DFT results

1. the reaction IrCl* → Ir* + Cl* on Ir(111) precovered with 9.7 O per nm², 1.03 nm² cell: harmonic transition-state theory on optB88-vdW//rev-vdW-DF2 (remark: the same calculation in rev-vdW-DF2 missed its lab check on clean surfaces' barriers; the layer rearranges into a higher form than its reference, and a lower one may exist; the barrier may be too high, as the path starts above the reactants' lowest state; the saddle has no imaginary mode on a rigid slab; the search may have missed a lower arrangement of the layer) log10 k$_{fwd}$ (s⁻¹) at 200 °C -11.8, log10 k$_{fwd}$ (s⁻¹) at 300 °C -7.6, log10 k$_{fwd}$ (s⁻¹) at 400 °C -4.6, log10 of the site-normalized backward rate constant in s⁻¹ at unit coverages, 300 °C -1.3
2. reaction Ti(N(CH3)2)2* → Ti(CH3NCH2)(N(CH3)2)* + H* on Al-terminated Al3Ti(110): harmonic transition-state theory on r²SCAN+rVV10//rev-vdW-DF2 (remark: the same calculation in rev-vdW-DF2 missed its lab check on barriers; may include the slab's own magnetism; the barrier may be too low, as DFT didn't follow the whole path) log10 k$_{fwd}$ (s⁻¹) at 200 °C 7.0, log10 k$_{fwd}$ (s⁻¹) at 300 °C 7.9, log10 k$_{fwd}$ (s⁻¹) at 400 °C 8.6
3. Al(N(CH$_{3}$)$_{2}$)I(ads) → Al(N(CH$_{3}$)$_{2}$)(ads) + I(ads) on γ-TiAl(110) (Al termination): harmonic transition-state theory on rev-vdW-DF2 (remark: this method missed its lab check on barriers; the saddle has no imaginary mode on a rigid slab) log10 k$_{fwd}$ (s⁻¹) at 200 °C 4.9, log10 k$_{fwd}$ (s⁻¹) at 300 °C 6.2, log10 k$_{fwd}$ (s⁻¹) at 400 °C 7.1, log10 of the site-normalized backward rate constant in s⁻¹ at unit coverages, 300 °C 12.3
4. reaction Ru(chd)(CO)* → Ru(CO)* + chd* on Ru(10-11), chd: 1,3-cyclohexadiene: harmonic transition-state theory on RPBE//rev-vdW-DF2 (remark: close to its periodic image, so may depend on the cell's size; the barrier may be too low, as DFT didn't follow the whole path; DFT didn't follow the whole path) log10 k$_{fwd}$ (s⁻¹) at 200 °C 0.5, log10 k$_{fwd}$ (s⁻¹) at 300 °C 2.7, log10 k$_{fwd}$ (s⁻¹) at 400 °C 4.3, log10 of the site-normalized backward rate constant in s⁻¹ at unit coverages, 300 °C 3.6
5. the reaction Mo(CH2CHCH2)* → Mo* + CH2CHCH2* on Mo(110): harmonic transition-state theory on rev-vdW-DF2 (remark: this method missed its lab check on barriers) log10 k$_{fwd}$ (s⁻¹) at 200 °C 6.8, log10 k$_{fwd}$ (s⁻¹) at 300 °C 7.8, log10 k$_{fwd}$ (s⁻¹) at 400 °C 8.5, log10 of the site-normalized backward rate constant in s⁻¹ at unit coverages, 300 °C 6.6
6. CHNH$_{2}$* → CHNH* + H* on the Si-terminated tetragonal MoSi$_{2}$(112) surface: harmonic transition-state theory on r²SCAN+rVV10//rev-vdW-DF2 (remark: the same calculation in rev-vdW-DF2 missed its lab check on barriers; the surface itself rearranges) log10 k$_{fwd}$ (s⁻¹) at 200 °C 3.3, log10 k$_{fwd}$ (s⁻¹) at 300 °C 4.9, log10 k$_{fwd}$ (s⁻¹) at 400 °C 6.0
7. Al(C$_{2}$H$_{5}$)$_{2}$Cl* → Al(C$_{2}$H$_{5}$)Cl* + C$_{2}$H$_{5}$* on Al-terminated θ-CuAl$_{2}$(001): harmonic transition-state theory on rev-vdW-DF2 (remark: this method missed its lab check on barriers) log10 k$_{fwd}$ (s⁻¹) at 200 °C 8.0, log10 k$_{fwd}$ (s⁻¹) at 300 °C 8.6, log10 k$_{fwd}$ (s⁻¹) at 400 °C 9.1, log10 of the site-normalized backward rate constant in s⁻¹ at unit coverages, 300 °C 7.9, reactive sticking coefficient at 300 °C (log10) 0.0
8. the reaction Co(tmeda)(C2H5)Cl* + H* → Co(tmeda)Cl* + C2H6* on Al/Co-terminated CoAl(110), tmeda: tetramethylethylenediamine: harmonic transition-state theory on optB88-vdW//rev-vdW-DF2 (remark: the same calculation in rev-vdW-DF2 missed its lab check on barriers; the program warned about an electronic state) base-10 logarithm of the per-site forward rate constant in s⁻¹ at 200 °C and unit coverages 1.6, base-10 logarithm of the per-site forward rate constant in s⁻¹ at 300 °C and unit coverages 3.7, base-10 logarithm of the per-site forward rate constant in s⁻¹ at 400 °C and unit coverages 5.1, log10 of the site-normalized backward rate constant in s⁻¹ at unit coverages, 300 °C -5.9
9. the reaction SiFI2* → SiI2* + F* on Si-terminated TaSi2(10-12): harmonic transition-state theory on optB88-vdW//rev-vdW-DF2 (remark: the same calculation in rev-vdW-DF2 missed its lab check on barriers) log10 k$_{fwd}$ (s⁻¹) at 200 °C 6.6, log10 k$_{fwd}$ (s⁻¹) at 300 °C 7.7, log10 k$_{fwd}$ (s⁻¹) at 400 °C 8.4, log10 of the site-normalized backward rate constant in s⁻¹ at unit coverages, 300 °C 10.0
10. Ir(PF$_{3}$)$_{3}$* → Ir(PF$_{3}$)$_{2}$* + PF$_{3}$* over the Si-terminated (011) facet of IrSi (b < a < c): harmonic transition-state theory on optB88-vdW//rev-vdW-DF2 (remark: the same calculation in rev-vdW-DF2 missed its lab check on barriers; the saddle has no imaginary mode on a rigid slab) log10 k$_{fwd}$ (s⁻¹) at 200 °C 5.1, log10 k$_{fwd}$ (s⁻¹) at 300 °C 6.4, log10 k$_{fwd}$ (s⁻¹) at 400 °C 7.4, log10 of the site-normalized backward rate constant in s⁻¹ at unit coverages, 300 °C 2.0
11. the reaction cyclo[BBB]* → BBB* on Rh(111): harmonic transition-state theory on optB88-vdW//rev-vdW-DF2 (remark: the same calculation in rev-vdW-DF2 missed its lab check on barriers; the saddle has no imaginary mode on a rigid slab) log10 k$_{fwd}$ (s⁻¹) at 200 °C 12.7, log10 k$_{fwd}$ (s⁻¹) at 300 °C 12.7, log10 k$_{fwd}$ (s⁻¹) at 400 °C 12.8, log10 of the reverse rate coefficient in s⁻¹ at 300 °C 4.8
12. C5H5* → cyclo[CCHCHCHCH]* + H* on N/Ti-terminated TiN(100): harmonic transition-state theory on optB88-vdW//rev-vdW-DF2 (remark: the same calculation in rev-vdW-DF2 missed its lab check on barriers) log10 k$_{fwd}$ (s⁻¹) at 200 °C -9.9, log10 k$_{fwd}$ (s⁻¹) at 300 °C -6.1, log10 k$_{fwd}$ (s⁻¹) at 400 °C -3.4, log10 of the site-normalized backward rate constant in s⁻¹ at unit coverages, 300 °C 6.8
13. Al(N(CH$_{3}$)$_{2}$)(acac)* → Al(acac)* + N(CH$_{3}$)$_{2}$* on the Al/Rh-terminated RhAl(110) surface, acac: acetylacetonate: harmonic transition-state theory on r²SCAN+rVV10//rev-vdW-DF2 (remark: the same calculation in rev-vdW-DF2 missed its lab check on barriers) log10 k$_{fwd}$ (s⁻¹) at 200 °C 1.5, log10 k$_{fwd}$ (s⁻¹) at 300 °C 3.7, log10 k$_{fwd}$ (s⁻¹) at 400 °C 5.2, log10 of the site-normalized backward rate constant in s⁻¹ at unit coverages, 300 °C 7.5
14. the reaction CH3CCHC* → CH3C* + CHC* on Ni/Si-terminated NiSi(111): harmonic transition-state theory on rev-vdW-DF2 (remark: this method missed its lab check on barriers) log10 k$_{fwd}$ (s⁻¹) at 200 °C -7.8, log10 k$_{fwd}$ (s⁻¹) at 300 °C -4.1, log10 k$_{fwd}$ (s⁻¹) at 400 °C -1.6, log10 of the site-normalized backward rate constant in s⁻¹ at unit coverages, 300 °C 1.9